Calculated properties

| Crystal | Space group | Case | Method | Result | lab value |
|---|---|---|---|---|---|
| triclinic MoO6Zr2 | No. 2 | temperature: 300 | HSE06 | four-phonon scattering fraction for heat-carrying phonons at 300 K (BTE, HSE06) 2.1 %; Λ50 at 300 K (phonon BTE, HSE06) 49.2 nm | - |
| ε-InSe | P-6m2 | - | r2SCAN+rVV10 | bulk modulus B0 28 GPa | InSe (phase not stated): bulk modulus 24 GPa |
| monoclinic S2Si | No. 14 | - | HSE06 | calculated minimum direct energy gap 4.17 eV | - |
| monoclinic CLaO | No. 12 | - | r2SCAN+rVV10 | mass per unit volume 5.40 g cm⁻³; signed distance to the hull of all other phases (positive above) 49 meV per atom; E_coh 7.08 eV per atom | - |
| ZrGeSi | Cmcm | - | r²SCAN | 300 K resistivity of 8-nm-wide square nanowires from r2SCAN, corrected for spin-orbit interaction where applicable 42.4 μΩ cm; electron Drude lifetime τD at T = 300 K from r2SCAN, with spin–orbit correction if any 21.9 fs; electrical resistivity due to phonon scattering at 77 K in the Ziman approximation, using r2SCAN with any correction for spin-orbit interaction 2.34 μΩ cm; plasma frequency (r2SCAN, with any SOC correction) 3.30 eV; r2SCAN phonon-limited temperature coefficient of resistivity α at 300 K with any correction for spin-orbit coupling 0.386 % per K; maximum-to-minimum directional resistivity ratio from r2SCAN with any spin-orbit coupling correction 3.81 | - |
| monoclinic H2NaP | No. 15 | (1 1 0) face | r2SCAN+rVV10 | surface energy σ 0.22 J m-2 | - |
| BaTa2O6 | P-31m | - | r²SCAN | formation energy from the elements -3.27 eV per atom | - |
| tetragonal ordered Mg0.25Cd0.75Se | No. 121 | (1 1 0) face | r²SCAN | surface energy σ 0.41 J m-2 | - |